First-principles data

r2SCAN predicts that Sn6Ge5Si [P3m1, No. 156] has an a of 4.304 Å and a unit-cell edge length c of 21.44 Å. r2SCAN predicts that Mo_V in Ti3VN4 [Cmmm, No. 65] (1 in 4) has an a of 5.946 Å, a b of 8.435 Å, a unit-cell edge length c of 2.981 Å, a mean dopant-site bond length (CN = 6) of 2.161 Å and a relative change in mean atomic volume of 0.953 %. HSE06+D3 gives TiSn2S2Se4 [C2/m, No. 12] an a of 13.89 Å, a b of 3.668 Å, a unit-cell edge length c of 9.016 Å, a theoretical density of 5.032 g/cm³, an average nearest-neighbor distance of 2.568 Å and a lattice parameter β (conventional cell) of 107.1 °. r²SCAN+D3(BJ) gives ZrSSe [P3m1, No. 156] an a of 3.728 Å and a unit-cell edge length c of 24.05 Å. r2SCAN predicts that KNa2CrO4 [I-42m] has an a of 5.737 Å, a unit-cell edge length c of 7.154 Å, a theoretical density of 2.836 g/cm³, an average nearest-neighbor distance of 1.984 Å and a smallest interatomic separation of 1.704 Å. r²SCAN+rVV10 gives GeSb4Se4 [P-3m1, No. 164] an a of 4.079 Å and a unit-cell edge length c of 16.93 Å. r2SCAN gives Fe_Ni in RhCo3Ni2Al6 [Fmmm, No. 69] (1 in 4) (remark: doubtful) an a of 5.760 Å, a b of 5.761 Å, a unit-cell edge length c of 17.24 Å, a mean dopant-site bond length (CN = 8) of 2.462 Å and a relative change in mean atomic volume of -0.070 %. r2SCAN predicts that GaSe [Fm-3m, No. 225] has an a of 5.472 Å, a theoretical density of 6.027 g/cm³, an average nearest-neighbor distance of 2.736 Å and a Ga–neighbour distance averaged over the 6 closest atoms of 2.736 Å. When GaSe (hexagonal, layered) is measured, the density is 5.03 g/cm³. r2SCAN predicts that MgCdS2 [P-4m2, No. 115] has an a of 4.086 Å and a unit-cell edge length c of 5.743 Å. r2SCAN gives HfSi [Fm-3m] an a of 5.341 Å, a theoretical density of 9.005 g/cm³, an average nearest-neighbor distance of 2.671 Å and a Si–neighbour distance averaged over the 6 closest atoms of 2.671 Å. As measured, HfSi (FeB type, Pnma) has a density of 10.27 g/cm³. r2SCAN gives Ru substituting for V in α-V2O5 [Pmmn] (1 in 8) an a of 3.592 Å, a b of 11.58 Å, a unit-cell edge length c of 4.269 Å, a mean dopant-site bond length (CN = 5) of 1.885 Å and a relative change in mean atomic volume of -0.446 %. r2SCAN predicts that Ga_Sn (next to 4 Si) in SiSn [Cm, No. 8] (25% Ga) has an a of 14.16 Å, a b of 4.041 Å, a unit-cell edge length c of 7.206 Å, a mean dopant-site bond length (CN = 4) of 2.471 Å and a relative change in mean atomic volume of -6.253 %. r2SCAN predicts that Ti6N5 [C2/m, No. 12] has an a of 5.184 Å, a b of 8.962 Å and a unit-cell edge length c of 5.183 Å. r2SCAN gives In substituting for Pt in Pt2CuAl [P4/mmm] (1 in 16) an a of 3.951 Å, a unit-cell edge length c of 3.580 Å, a mean dopant-site bond length (CN = 12) of 2.765 Å and a relative change in mean atomic volume of 1.604 %. r2SCAN predicts that Ag_Bi in Au4InBiSb2 [I4/mmm, No. 139] (1 in 4) has an a of 5.725 Å, a unit-cell edge length c of 11.40 Å, a mean dopant-site bond length (CN = 6) of 2.793 Å and a relative change in mean atomic volume of -1.352 %. r2SCAN gives BaSr4InAl5 [P-6m2] an a of 5.904 Å and a unit-cell edge length c of 11.01 Å. HSE06 gives a 2D form of Li2HfCl6 an a of 6.378 Å and a distance between the outermost atomic planes of 2.767 Å. r2SCAN predicts that V5Ru2Fe [I4/mmm, No. 139] has an a of 4.153 Å, a unit-cell edge length c of 11.81 Å, a theoretical density of 8.361 g/cm³, an average nearest-neighbor distance of 2.526 Å and a smallest interatomic separation of 2.512 Å. r²SCAN+rVV10 gives Te_At in GeBrAt [P3m1, No. 156] (1 in 9) an a of 4.138 Å, a unit-cell edge length c of 6.649 Å, a mean dopant-site bond length (CN = 3) of 2.755 Å and a relative change in mean atomic volume of -2.220 %. PBEsol predicts that Ge substituting for Al in ScAlN2 [Pmc21] (1 in 8) has an a of 3.375 Å, a b of 6.098 Å, a unit-cell edge length c of 4.593 Å, a mean dopant-site bond length (CN = 4) of 1.916 Å and a relative change in mean atomic volume of 1.714 %. r2SCAN predicts that Mg2Ga9Al [P4/mmm, No. 123] (remark: doubtful: the k-mesh, or the interpolation on it, may be too coarse) has an a of 4.140 Å and a unit-cell edge length c of 12.28 Å. r2SCAN gives Na_Si in Si [Ia-3, No. 206] (1 in 64) an a of 6.659 Å, a mean dopant-site bond length (CN = 4) of 2.762 Å and a relative change in mean atomic volume of 0.527 %. r²SCAN+D3(BJ) gives Ga substituting for Sb in Sb2Se2Te [R-3m] (1 in 26) an a of 4.111 Å, a unit-cell edge length c of 29.84 Å, a mean dopant-site bond length (CN = 6) of 3.136 Å and a relative change in mean atomic volume of 0.607 %. PBEsol predicts that Cs2K2ZnSb2 [R-3m] has an a of 6.247 Å, a unit-cell edge length c of 28.38 Å, a theoretical density of 3.391 g/cm³, an average nearest-neighbor distance of 3.132 Å and a mean Sb NN distance of 2.479 Å.